fragmentation of a free CaBr molecule into atomic calcium and the Br⁻ anion upon electron capture was studied in PBE0-D3(BJ)//ωB97X-D3(BJ) (remark: not checked against measurements), where its 0 K thermochemical limit for the reaction equals 0.43 eV. the gas-phase dissociative ionization e⁻ + AlMe(OtBu) → Al(OtBu) + CH3⁺ + 2 e⁻ was studied in ωB97M-V//ωB97X-D3(BJ) (remark: not checked against measurements), where its 0 K thermochemical limit for the reaction equals 10.97 eV. Within ωB97M-V//ωB97X-D3(BJ), the gas-phase ion-pair formation e⁻ + InMe2(SiCl3) → InMe(SiCl3)⁺ + CH3⁻ + e⁻ (remark: not checked against measurements) is found to have a 0 K thermochemical limit for the reaction of 8.97 eV. Within B2GP-PLYP-D3(BJ)//ωB97X-D3(BJ), the gas-phase dissociative electron attachment e⁻ + NbOBr → NbBr + O⁻ (remark: not checked against measurements) is found to have a 0 K thermochemical limit for the reaction of 6.34 eV. the gas-phase electron-impact dissociative ionization W(CO)(NH3) + e⁻ → CO⁺ + W(NH3) + 2e⁻ was studied in CCSD(T)//ωB97X-D3(BJ) (remark: not checked against measurements), where its 0 K thermochemical limit for the reaction equals 15.38 eV. Within r²SCAN-D4//ωB97X-D3(BJ), the EI fragmentation pathway SnS + e⁻ → Sn⁺ + S + 2e⁻ (gas phase) (remark: not checked against measurements) is found to have a 0 K thermochemical limit for the reaction of 12.17 eV. the gas-phase dissociative ionization e⁻ + ZnEt2(SMe2) → ZnEt(SMe2)⁺ + C2H5 + 2 e⁻ was studied in ωB97M-V//ωB97X-D3(BJ) (remark: not checked against measurements), where its 0 K thermochemical limit for the reaction equals 7.84 eV. the gas-phase dissociative ionization e⁻ + SnMe3(OiPr) → SnMe3⁺ + OiPr + 2 e⁻ was studied in B2GP-PLYP-D3(BJ)//ωB97X-D3(BJ) (remark: not checked against measurements), where its 0 K thermochemical limit for the reaction equals 9.93 eV.